Calculated properties

An O atom (bonded to 1 In, 1 Ga and 1 Zn; 2.76 Å from the defect) at an O vacancy holding two H (charge 0; as two H on metals; the missing O was bonded to 1 In and 3 Zn; nearest metals Zn at 1.9 Å, In at 2.0 Å, Zn at 2.1 Å, Zn at 2.9 Å and Zn at 3.1 Å) in low-density a-InGaZnO4 (ρ = 4.75 g/cm³) was studied in DFT (r2SCAN) (remark: such values missed their lab check; a learned potential made the glass), where its ¹⁷O C_Q equals 4.73 MHz and its η (EFG) equals 0.77.